Computed values

* hydroxylated m-HfO2(001) at a bridging OH coverage of 7.6 nm⁻², surface O atom (bonded to 2 Hf; accepting an H bond from N; 0.8 Å below the adsorbate-free surface's top heavy atom) beside reacted HfCp(NMe2)3 (turned into C11H24HfN3 (with H from the slab, on Hf and O)), adsorbate coverage of 0.95 per nm²: HSE06 ΔSCF on r²SCAN+rVV10 geometries (remark: its lab check passed, but had no case like this; other products may be lower) O 1s binding energy (referenced to the vacuum level of the adsorbate-free surface, calibrated to one measured line) 534.41 eV, O 1s binding energy shift relative to the substrate peak -0.90 eV